Simulation summary

formula  symmetry  system  functional  remark  result
HfZrO4  Pmmn  (100) surface, 5.4 Å film  PBE  -  VBM depth below vacuum 4.83 eV
AlGaN2  -  sheet  PBE  -  lattice constant a 3.172 Å; average nearest-neighbor distance 1.818 Å; height difference Δz between the highest and lowest atoms 0.000 Å; avg. distance from Al to its 3 NNs 1.808 Å; avg. distance from Ga to its 3 NNs 1.855 Å
hexagonal-diamond germanium  P6₃/mmc  Al substitutional, 1 in 36  PBEsol  -  substitutional energy 0.28 eV
Pd (palladium)  -  (001) surface, 9.8 Å film  PBE  -  density of states within about 0.2 eV of the Fermi energy 2.077 states/eV per atom
HgZnTe2  R3m  -  HSEsol  -  calculated energy gap 0.70 eV
tetragonal CSi₃  P4̄m2  -  PBEsol  -  lattice constant a 3.413 Å; unit-cell parameter c 5.007 Å
monoclinic Al₄GaP₄Sb  Cm  -  PBE  -  atomic volume 22.5 Å³/atom
monoclinic WMo₃S₈  Cm  atomically thin sheet, 2 layers  PBE+D3(BJ)  doubtful  EA 4.12 eV
PbSb2O6  P-31m  (11-20) surface, 5.4 Å film  WC  -  VBM depth below vacuum 6.68 eV
BeZrB  -  (112̄0)-oriented slab, about 8 Å thick (on the ordered crystal's own axes), with Ti for the outermost Be  PBEsol  -  density of states within about 0.2 eV of the Fermi energy 0.722 states/eV per atom
tetragonal LaBC  I4mm  Lu at the La position, 1 in 8  LAK  doubtful: it includes the strain energy of another functional's geometry  substitutional energy 0.10 eV
W4Mo3  I4/mmm  (110) surface, 8.9 Å film  r2SCAN  -  surface energy γ 3.35 J m-2
orthorhombic CoAuGeSi  Pmn2₁  (100) surface, 5.4 Å film  PBEsol  -  density of states within about 0.2 eV of the Fermi energy 0.643 states/eV per atom
orthorhombic In₃AsP₂  Cmc2₁  -  GW (G₀W₀@PBE)  -  calculated energy gap 0.85 eV
orthorhombic ScGe (scandium monogermanide)  Cmcm  (001) surface, 5.6 Å film  LDA  -  calculated energy gap 0.00 eV
monoclinic HfO2  P21/c  (010) surface, 5.2 Å film  PBEsol  -  VBM depth below vacuum 3.86 eV